With DFT (r2SCAN), we obtain for the Hᵢ–Al_Si complex in quartz (silica) (P3₂21) (total spin moment of 0 μB in the 0 charge state and 1 μB in the -1 charge state) (remark: one charge is never the lowest (negative U); one vibration describes it poorly; from an extrapolated curve; such values missed their lab check) a dimensionless Huang–Rhys coupling constant S for the defect relaxing in charge state -1 from its charge 0 geometry of 76.